Calculated properties

1. BiInO<sub>4</sub> (Cmmm), interstitial Be atom (Be<sub>i</sub>): r2SCAN single-atom beryllium binding energy in the host 5.13 eV, volume occupied by a single inserted Be atom 13.8 Å³, change in the cell's net magnetic moment due to a single beryllium interstitial 0.00 Bohr magnetons
2. AlRuO<sub>4</sub> (P2<sub>1</sub>/c), interstitial Be atom (Be<sub>i</sub>): r2SCAN (remark: may include the filling of a band) single-atom beryllium binding energy in the host 4.71 eV
3. ordered Sc<sub>1.5</sub>In<sub>0.5</sub>N (P6<sub>3</sub>/mmc), interstitial Be atom (Be<sub>i</sub>): r2SCAN single-atom beryllium binding energy in the host -1.37 eV, volume occupied by a single inserted Be atom 5.3 Å³, change in the cell's net magnetic moment due to a single beryllium interstitial 0.00 Bohr magnetons